First-principles data

formula & symmetry & case & theory & remark & result \\
\hline
a-Ga-Zn-O (cation ratio Ga:Zn = 5:1) & - & Ga atom (neighbours O at 1.87, 1.93, 1.98 and 2.10 Å; H at 1.54 Å; nearest metal Ga at 2.89 Å; 1.54 Å from the defect) at an O vacancy holding one H (charge -1; as H on metal; the missing O was bonded to 3 Ga; nearest metals Ga at 1.6 Å, Ga at 1.7 Å, Ga at 2.2 Å, Ga at 3.2 Å and Ga at 3.3 Å) & r2SCAN & such values missed their lab check; a learned potential made the glass; metals trap two of the electrons & ⁷¹Ga QCC (C_Q) -26.3 MHz; electric-field-gradient (EFG) asymmetry η 0.30 \\
Ge at the Σ11 (332)[1-10] symmetric tilt grain boundary in bcc Mo & - & substituting on the most open Mo site, one solute atom per 0.93 nm² & r2SCAN & this method missed its lab check & ΔE$_{seg}$ (bulk Mo substitutional reference, negative = exothermic segregation) -0.24 eV \\
V_O near the SiO$_{2}$/GaN(1-100) interface & - & 1.5 Å into the amorphous SiO2 from interface 1, at a site bonded to 2 Si & HSE06 & one site in one model & total spin magnetic moment (q = 0) 0.00 μ_B; minimum Si–Si distance across the vacancy (q = 0) 2.44 Å \\
aqueous-phase [WF$_{5}$(H$_{2}$O)]− & - & octahedral, triplet & ωB97M-V/SMD//B3LYP-D4 with no outer waters & - & orbital energy of the HOMO -7.308 eV; LUMO eigenvalue (state may have diffuse character) 0.724 eV; implicit-solvent free energy of solvation -306.6 kJ/mol; dipole moment μ about the centre of mass 10.20 D \\
V_O–N complex near the a-Al$_{2}$O$_{3}$/1L-MoS$_{2}$ interface & - & 1.5 Å into the amorphous Al2O3 from interface 1 & r2SCAN+rVV10 & one site in one model; includes a wider rearrangement of the stack; a lower structure may be missing; not checked against measurements & passivation reaction energy (exothermic negative), exchanging atoms with N$_{2}$ gas molecules, Fermi level at mid-gap of monolayer MoS$_{2}$ 2.17 eV; passivation reaction energy (negative if exothermic) from NH3, releasing 3/2 H2 (Fermi level at mid-gap of monolayer MoS2) 3.17 eV \\
β-gallium oxide & - & Sb$_{Ga}$, charge +1, spin 1/2, on the Ga site with 6 O at a mean 2.00 Å, about Cs symmetry, nucleus: Ga with 4 O at 1.82 to 1.85 Å, 3.42 Å from the atom with the most spin, mean of 2 alike & HSE06 & this charge is never the stable one & ⁶⁹Ga quadrupolar coupling constant C$_{Q}$ -23.9 MHz; EFG asymmetry (V$_{xx}$ − V$_{yy}$)/V$_{zz}$ 0.73; integrated spin magnetization in the atom's Voronoi volume 0.008 electrons; s-projected spin magnetization within the atom's PAW sphere 0.003 electrons; N$_{p}$↑ − N$_{p}$↓ in the atom's PAW sphere 0.002 electrons; d-orbital spin population in the atom's PAW sphere 0.002 electrons \\
reaction Rh(CH2CHCHCH2)(Cp)* → Rh(CH2CHCHCH)(Cp)* + H* on Rh(111) precovered with 7.6 CO per nm² & - & 1.57 nm² cell & harmonic transition-state theory on RPBE//rev-vdW-DF2 & an adsorbate's ring lies on the surface, and has nearly left its metal; only an estimate, as no saddle converged; may be too fast, as any rise to the separated fragments isn't counted; the reactant is unbound in this method, so this means little & lg(k$_{fwd}$/s⁻¹) at 200 °C 4.6; lg(k$_{fwd}$/s⁻¹) at 300 °C 6.1; lg(k$_{fwd}$/s⁻¹) at 400 °C 7.2 \\
complexation equilibrium [Zn(H$_{2}$O)$_{6}$]²⁺ + C$_{7}$H$_{4}$O$_{3}$²⁻ ⇌ [Zn(C$_{7}$H$_{4}$O$_{3}$)(H$_{2}$O)$_{4}$] + 2 H$_{2}$O in water & - & ligand, in any protonation state: salicylate & r2SCAN-D4/SMD//B3LYP-D4 with no outer waters & the same calculation in ωB97M-V/SMD missed its lab check; the method's mean absolute error on like measurements is 10.1 log units & common logarithm of the equilibrium binding constant at 25 °C 18.5 \\
Al(CH3)2 adsorbed on Al/Ni-terminated NiAl(110) precovered with 2.4 acac per nm² & - & 1.64 nm² cell, acac: acetylacetonate & rev-vdW-DF2 & - & net QTAIM charge on the adsorbate 0.63 e; change in work function due to adsorption 0.04 eV; ω$_{max}$ of the adsorbate (harmonic) 3030 1/cm \\
F_O in amorphous In-Zn oxide (In:Zn = 1:5) & - & mean over sites & r2SCAN & a learned potential made the glass; not checked against measurements; the sites that gave a value needn't be typical; some of the neutral vacancies are shallow in r2SCAN, and may ionise in a larger cell & Fermi level, counted upwards from the conduction band minimum, at which the ion takes two electrons and parts into a neutral O vacancy and a distant ion (charge +1) 1.04 eV \\
cadmium telluride (CdTe) & - & (In$_{Cd}$ + Na$_{Cd}$) complex, charge 0 & r2SCAN & such values missed their lab check, which had only other elements & initial-state Te 3d core-level binding energy shift relative to the pristine crystal for an atom 1.7 Å from the defect center -0.07 eV; initial-state Te 3d core-level binding-energy shift relative to the perfect crystal, averaged over 2 atoms 3.6 Å from the defect center 0.34 eV; initial-state Te 3d core-level binding-energy shift relative to the perfect crystal, averaged over 2 atoms 3.8 Å from the defect center -0.51 eV; initial-state Cd 3d core-level binding-energy shift relative to the perfect crystal, averaged over 2 atoms 4.0 Å from the defect center 0.03 eV; initial-state Cd 3d core-level binding-energy shift relative to the perfect crystal, averaged over 2 atoms 4.1 Å from the defect center -0.01 eV; initial-state Te 3d core-level binding energy shift relative to the pristine crystal for an atom 4.9 Å from the defect center 0.37 eV \\
tetragonal N5 Ta4 & #87 & O$_{i}$, most stable site, O next to 3 Ta and 4 N & r2SCAN & - & ħω_min of the three O normal modes (frozen host) 65 meV; O LVM energy (middle of 3 modes, fixed host) 83 meV; highest vibrational mode energy ħω of O (host atoms fixed) 84 meV \\
pristine Pt(111) surface & - & reaction MoOCl4 → MoOCl3* + Cl* (dissociative adsorption), 1.07 nm² cell & rev-vdW-DF2//r2SCAN+rVV10 & not checked against measurements; its electronic state is in doubt; the path was followed in a higher electronic state & E$_{rxn}$ (product vs. separated reactants) -2.17 eV \\
4H-silicon carbide & - & (Mg$_{Si}$ + O$_{i}$) complex, 4H polytype, charge 0, on the C site with 4 Si at 1.88 to 1.90 Å and the Si site with 4 C at 1.88 to 1.89 Å, atom: O with 1 C at 1.32 Å, 1 Si at 1.67 Å and 1 Mg at 1.97 Å, part of the defect & r2SCAN & - & net Bader charge on O in the ground state -1.46 e \\
Cl-covered Ge(110) & - & reaction PH3(g) + Cl* → PH2* + HCl(g) (exchange with a surface group; the two bonds swap partners) at a surface Ge atom, 1.36 nm² cell & r2SCAN+rVV10 & includes the strain of a crowded layer & difference in zero-point energy between the transition state and the adsorbed state 0.01 eV; ZPE contribution to the saddle-point energy relative to the separated reactants 0.03 eV; zero-point energy correction to the adsorption energy before reaction 0.02 eV; zero-point vibrational energy (ZPVE) correction to the reaction energy between separated reactants and separated products -0.01 eV \\
cassiterite (tin dioxide) & - & (Nb$_{Sn}$ + Zn$_{Sn}$) complex, in its lowest form at each charge & r2SCAN & not checked against measurements & relaxation volume at charge -1, Fermi level at the top of the valence band -0.4 Å³; relaxation volume in charge state -1 with the Fermi level at the conduction band minimum -9.0 Å³; dΔE_f/dε for (001) in-plane biaxial strain (positive in tension), q = -1, ε$_{F}$ = 0 at the VBM -22 meV/%; first derivative of the defect formation energy with respect to tensile strain, [100] uniaxial stress, q = -1, Fermi level pinned at the top of the valence band -4 meV/% \\
(-111) face of monoclinic-phase HfO$_{2}$ hydroxylated to 2.3 terminal and 2.3 bridging OH nm⁻² with 2.3 coadsorbed H$_{2}$O nm⁻² & - & surface O atom (bonded to 2 H and Hf; donating an H bond to O; 0.3 Å above the adsorbate-free surface's top heavy atom; one of 2 alike) beside intact adsorbed hexafluoroacetylacetone (enol), coverage 0.76 per nm² & HSE06 ΔSCF on r2SCAN+rVV10 geometries & its lab check passed, but had no case like this; at best metastable, as a reacted form is lower; a bond of the surface opens & O 1s core-level binding energy (CLBE, from the surface's pre-adsorption vacuum level, aligned to one measured peak) 538.19 eV; XPS chemical shift of O 1s from the substrate component 3.47 eV \\
sigma-5 (310)[001] symmetric tilt grain boundary in fcc Cu with Nb impurity & - & one solute atom per 0.81 nm² & PBEsol & the same calculation in r2SCAN missed its lab check & minimum segregation energy over all sites, relative to a substitutional site in bulk Cu (negative if bound) -1.20 eV \\
Zn at the Cu(111)/C-terminated 3C-SiC(-1-1-1) coincidence interface & - & one solute atom per 0.72 nm², matched at 13:9 surface cells, rotated by 13.9°, SiC strained by -1.4% and -1.4% & r2SCAN & not checked against measurements; an idealized interface, with no sites tried inside the SiC & minimum segregation energy over all sites, relative to a substitutional site in bulk Cu (negative if bound) -0.07 eV \\
zinc-blende InP & F-43m & O on P's site next to O on P's site, charge +1, spin 1/2, about Cs symmetry, nucleus: In with 1 O at 2.43 Å and 2 P at 2.62 Å, with the most spin & DD-PBE0 on HSE06 geometries & this charge is never the stable one & integrated spin magnetization in the atom's Voronoi volume 0.312 electrons \\
a-In-Ga-O (cation ratio In:Ga = 1:2) & - & Ga atom (bonded to 4 O at 1.85 to 1.88 Å), defect-free, quenched sample 8 & r2SCAN & such values missed their lab check; a learned potential made the glass & ⁷¹Ga QCC (C_Q) 12.3 MHz; electric-field-gradient (EFG) asymmetry η 0.09 \\
transition state of the gas-phase oxygen transfer Ir(C2H4)(acac) + N2O → IrO(C2H4)(acac) + N2 & - & singlet path; acac: acetylacetonate & ωB97X-D3(BJ) & spin-contaminated & d(N–O) of the breaking bond 1.31 Å; Mayer bond order of the breaking N–O bond 1.10; Ir···O separation in the nascent bond 1.98 Å; MBO of the forming Ir–O bond 0.66 \\
amorphous phase of Si$_{2}$N$_{2}$O & - & reaction Si-O + H2S → Si-SH + H-O of one molecule with one Si-O bond, mean over 3 typical bonds & r2SCAN+rVV10 & barely checked against measurements; a learned potential made the glass; probably about 0.2 eV too low, to judge by coupled cluster on molecules; at some sites the attacked bond doesn't fully break; at some sites a higher saddle may lie on the way & E(TS) − E(free molecule) − E(empty glass) 3.59 eV \\
tetragonal N3 Ta4 & #139 & interstitial iron (Fe$_{i}$) diffusion, vacancy-ordered rock-salt structure & optB86b-vdW on r2SCAN geometries & not checked against measurements & 3D migration barrier 3.35 eV; highest saddle-point energy along the Fe diffusion path relative to bulk Fe 6.68 eV \\
bixbyite indium oxide & - & (F$_{O}$ + V$_{In}$) complex, on the In site with 6 O neighbours at a mean 2.19 Å, net spin 2 μB at charge +2 and 1 μB at charge +1 & HISS & the same atoms are lower as another defect; the host also self-traps holes; such values missed their lab check & E$_{opt}$ (vertical), hole photoionization to the valence band from charge +2 2.39 eV \\
cubic gallium arsenide (GaAs) & #216 & Si_Ga at the As-core Lomer edge dislocation, Burgers vector 1/2⟨110⟩, line along ⟨110⟩, glide plane (001), core structure: 5/7 ring, one defect per 16.0 Å of line & HSE06 on r2SCAN geometries & the same calculation in r2SCAN missed its lab check in Si; includes the potential of a charged line, which depends on the cell; the crystal between the cell's cores is strongly sheared & binding energy to the dislocation (positive = attractive) at a Fermi level 0.28 eV above the VBM 0.25 eV; binding energy to the dislocation (positive = attractive) at a Fermi level 0.69 eV above the VBM 0.25 eV \\
AlF$_{3}$ on Al-terminated ZrAl$_{3}$(110) with the ZrAl₃-type (D0₂₃) structure & - & - & RPBE//rev-vdW-DF2 & the same calculation in rev-vdW-DF2 missed its lab check & ΔE$_{ads}$ (negative for stable adsorption) -1.73 eV; formation energy referenced to solid Al and gas-phase HF and H$_{2}$ -5.24 eV \\
missing nitrogen atom near the interface of Al$_{0.5}$Ga$_{0.5}$N coherently grown on GaN(0001) & - & 6.1 Å into the Al0.5Ga0.5N from interface 1, the Ga face, (0001), of GaN against Al0.5Ga0.5N, at a site bonded to 2 Al + 2 Ga & HSE06 & one site in one model & total spin magnetic moment (q = 0) 1 μ_B; shortest Al-Ga distance across the vacancy in charge state 0 2.96 Å; highest Hirshfeld atomic spin density, on Ga, q = 0 0.25 μ_B \\
orthorhombic rhodium silicide (RhSi) & #62 & interstitial bromine (Br$_{i}$) diffusion, at rest Br takes a site of Si and pushes that atom out & RPBE on rescaled r2SCAN geometries & not checked against measurements; the lowest interstitial has a host atom off its site, which may take a high barrier to reach; the small cell strains the interstitial, raising its energy; the small cell strains the saddle, raising its energy; a lower path may have been missed & activation energy for migration along [010] neglecting zero-point energy 1.80 eV; E$_{m}$ along [010] (incl. r2SCAN ZPE) 1.79 eV \\
single Ti atom adsorbed on Ag(100) & - & - & transition-state theory on PBEsol with r2SCAN+rVV10's prefactor & the same calculation in r2SCAN+rVV10 missed its lab check on barriers; the prefactor is assumed, and may be tenfold off & k$_{ex}$ per path, adatom ↔ surface atom (T = 25 °C) 6000 s⁻¹; k$_{ex}$ per path, adatom ↔ surface atom (T = 100 °C) 370000 s⁻¹; k$_{ex}$ per path, adatom ↔ surface atom (T = 250 °C) 4.1e+07 s⁻¹; k$_{ex}$ per path, adatom ↔ surface atom (T = 400 °C) 5.5e+08 s⁻¹ \\
a-In-Ga-O (cation ratio In:Ga = 2:1) & - & Ga atom (bonded to 5 O; 3.81 Å from the defect) at an O vacancy holding one H (charge +1; as H on metal; the missing O was bonded to 4 In; nearest metals In at 2.0 Å, In at 2.2 Å, In at 2.3 Å, In at 2.6 Å and In at 3.6 Å) & r2SCAN & such values missed their lab check; a learned potential made the glass; the sign means little, as η is near 1 & ⁷¹Ga QCC (C_Q) -7.0 MHz; electric-field-gradient (EFG) asymmetry η 0.95 \\
hydrogenated amorphous SiC with 42 atomic percent hydrogen (simulated as Si$_{40}$C$_{44}$H$_{60}$) & - & reaction Si-Si + HBr → Si-Br + H-Si of one molecule with one Si-Si bond, at one 2.31 Å bond picked as typical, with the attacked Si bonded to 1 H, 2 C and 1 Si, and the leaving Si to 2 C and 2 Si at angles of 103°, 113° and 114° to the bond & r2SCAN on r2SCAN+rVV10 geometries & the same calculation in r2SCAN+rVV10 missed its lab check on reaction energies; the glass is a bond-switching model & product-state energy with the free molecule plus empty glass as the zero of energy (negative = more stable) 1.14 eV \\